DFT results

Formula	Symmetry	Functional	Result	experiment
Zn2FeTaO6	R3	r²SCAN	cell volume per atom 10.7 Å^3/atom	-
MnCaO₃	Fddd	r2SCAN+U	ρ 3.98 g/cm^3	-
cubic BaSi₂	-	HSE06	theoretical VBM–CBM gap 0.37 eV	BaSi2 (orthorhombic): band gap = 1.3 eV (polycrystal, resistivity vs temperature)
OsSrLi₃N₃	R3̄	r²SCAN	net spin moment 0.00 μ_B/atom	-